r2SCAN predicts that LaPdCu₂ [Cmcm] has an average volume per atom of 18 Å³/atom.
r²SCAN+rVV10 gives Hg₂AuInS₄ [I-42m] an imaginary part of the interband dielectric function at 0.5 eV of 4.4, an imaginary part of the interband dielectric function at 0.75 eV of 3.9, an imaginary part of the interband dielectric function at 1 eV of 3.6, an imaginary part of the interband dielectric function at 1.25 eV of 3.5, an imaginary part of the interband dielectric function at 1.5 eV of 3.5 and an imaginary part of the interband dielectric function at 2 eV of 4.5.